Computed values

Task: estimate the vdW-DF2 result for ordered NaTa₀.₇₅Nb₀.₂₅O₃ (Im-3m, No. 229) (remark: doubtful).
Answer: orientationally averaged effective hole mass (harmonic average) 1.743 mₑ

Q: What does mTASK give for BCdMg₂N₃ (P6₃/mmc, No. 194)?
A: The orientationally averaged effective hole mass (harmonic average) is 0.340 mₑ.

Task: estimate the rSCAN result for Al₂GeSe (I-42d, No. 122).
Answer: orientationally averaged effective hole mass (harmonic average) 0.528 mₑ

Task: estimate the PBEsol result for C₂CsCu (P4/mmm, No. 123) (remark: doubtful).
Answer: orientationally averaged effective hole mass (harmonic average) 0.777 mₑ

Task: estimate the PBEsol result for ordered CdS₀.₆Te₀.₄ (I-4m2, No. 119).
Answer: orientationally averaged effective hole mass (harmonic average) 0.176 mₑ, G_Hill 15.58 GPa, Hill-averaged Young's modulus 42.50 GPa, elastic stiffness constant C11 80.95 GPa and elastic stiffness constant C12 33.12 GPa

Q: What does r²SCAN give for O₉Sr₃Y₄ (R3, No. 146) (remark: doubtful)?
A: The orientationally averaged effective hole mass (harmonic average) is 1.854 mₑ.

Q: What does SCAN give for LiScPtSi (F-43m)?
A: The orientationally averaged effective hole mass (harmonic average) is 0.335 mₑ.

Task: estimate the HSE06 result for Cr₂NiO₆Sn (R3, No. 146).
Answer: orientationally averaged effective hole mass (harmonic average) 3.118 mₑ and max. atomic spin moment ms 2.637 Bohr magnetons

Task: estimate the LDA result for CaCdO₆Sr₄ (C2/m, No. 12) (remark: doubtful).
Answer: orientationally averaged effective hole mass (harmonic average) 1.612 mₑ

Q: What does r²SCAN give for Cd₄SeSnTe₄ (R3m, No. 160) (remark: doubtful)?
A: The orientationally averaged effective hole mass (harmonic average) is 0.374 mₑ.

Q: What does r²SCAN give for F₆InSb (R-3, No. 148) (remark: doubtful)?
A: The orientationally averaged effective hole mass (harmonic average) is 1.631 mₑ.

Q: What does rVV10 give for BiSbS2F2 (Pmn21)?
A: The orientationally averaged effective hole mass (harmonic average) is 0.790 mₑ and the frequency of the highest optical mode at Γ in the computed cell is 322.1 cm-1.